## Ca₅Sr₄Ba₄(100) surface (I4/m), film thickness 22.2 Å
vdW-DF2 results
vacuum work function: 2.7 eV

## Nb₂Ta₃TiC₃ (P3m1), neutral Ta-on-Nb antisite (Ta_Nb) (site 1 of 2), relative to the pure elements, supercell of 36 atoms
DFT (r2SCAN) results
energy of formation: -0.2 eV

## InMn₄Zr (F4̄3m), W-for-Zr substitution (W_Zr), 1/4 substitution
HSE12 results
D(E) averaged from about 0.4 eV below to about 0.4 eV above EF: 0.330 states/eV per atom
spin polarization around the Fermi energy: 12.24 %
cell spin magnetic moment: 54.67 μB
maximum local spin moment: 3.911 μB

## SnCuSb₂(110) surface (I4̄2d), film thickness 10.9 Å
r²SCAN+SOC results
D(E) averaged from about 0.2 eV below to about 0.2 eV above EF: 0.334 states/eV per atom

## Ir₅Ta₄ (I4/mmm), Cu-for-Ir substitution (Cu_Ir) (next to 6 Ir and 6 Ta), 1/15 substitution
optPBE-vdW results
remark: doubtful: it includes the strain energy of another functional's geometry
substitution energy: 1.6 eV

## YSiTe₃ (P3̄1m), two-dimensional crystal, layer count 3
v2-sregTM results
me*: 0.35 m0

## Mo₂Ta₂C₃(010) surface (C2/m), film thickness 7.7 Å
AM05 results
D(E) averaged from about 0.2 eV below to about 0.2 eV above EF: 0.547 states/eV per atom

## Ag₆SrBa₂ (P3̄1m), neutral Sr-on-Ba antisite (Sr_Ba), cell size N_atoms = 27
DFT (PBEsol) results
D(E) averaged from about 0.4 eV below to about 0.4 eV above EF: 0.401 states/eV per atom

## La2Zn4Ga3Sn (P-4m2), neutral Zn vacancy (site 3 of 3), 30-atom cell
hybrid DFT (HSE06) results
D(E) averaged from about 0.4 eV below to about 0.4 eV above EF: 0.258 states/eV per atom

## ScSe₅ (Cmcm)
r²SCAN+D3(BJ) results
atomic volume: 26 Å³/atom

## AsP₅, neutral P vacancy (V_P) (site 4 of 5) in a sheet, supercell of 30 atoms, under arsenic-rich conditions
LAK results
remark: doubtful: it includes the strain energy of another functional's geometry
energy of formation: 1.6 eV

## MoVC2, (10-10) film, about 10 Å thick
HISS results
D(E) averaged from about 0.2 eV below to about 0.2 eV above EF: 0.390 states/eV per atom

## Tl6SePo2 (C2/m)
DFT (PBEsol) results
D(E) averaged from about 0.2 eV below to about 0.2 eV above EF: 0.103 states/eV per atom

## NbGe₂ (P3₂12), W-for-Nb substitution (W_Nb), 1/9 substitution
optB86b-vdW results
D(E) averaged from about 0.4 eV below to about 0.4 eV above EF: 0.358 states/eV per atom

## InP(001) surface (P4₂/mnm), film thickness 14.6 Å
WC results
calculated smallest direct gap: 0.684 eV
expt.: bulk InP (sphalerite, F-43m): band gap = 1.35 eV (at Γ)

## ordered Li₂CdSiSe₀.₅S₂.₅Te (P1)
DFT (PBEsol) results
formation enthalpy: -0.8 eV/atom

## In5Ga3As4Sb4 (P1)
r²SCANh+SOC results
calculated HOMO-LUMO energy gap ΔEHL: 0.118 eV

## L12 Pt3In (Pm-3m), (311) surface, 7.2 Å film
SG4 results
vacuum work function: 4.8 eV

## In₅RhYb (P4/mmm), Ca-for-Yb substitution (Ca_Yb), 1/4 substitution
hybrid DFT (HSE06) results
remark: doubtful
D(E) averaged from about 0.4 eV below to about 0.4 eV above EF: 0.333 states/eV per atom

## Sr3Mg2 (P4/mmm), neutral Sr vacancy (site 3 of 4), 40-atom cell
DFT (r2SCAN) results
average outward displacement of the defect's nearest neighbors: -0.336 Å
maximum host-atom displacement Δr_max: 0.654 Å

## CaS2O6 (R3)
SevenNet-l3i5+D3(BJ) (machine-learned potential) results
remark: without LO-TO splitting
ω_max(Γ): 1142 cm⁻¹

## Ag3Cu (R-3m), (11-20) surface, 4.2 Å film
DFT (r2SCAN) results
average nearest-neighbour interatomic distance: 2.666 Å
film thickness measured between the outermost atomic centers: 2.814 Å
minimum interatomic distance: 2.307 Å

## monazite-type LaAsO₄, Si-for-As substitution (Si_As), 1/4 substitution
MACE-MPA-0 (machine-learned potential) results
substitution energy: -2.9 eV

## CuNb₂(101) surface (I4/mcm), film thickness 5.7 Å
r²SCAN+SOC results
remark: doubtful: it includes the strain energy of another functional's geometry
surface energy γ: 2.4 J m⁻²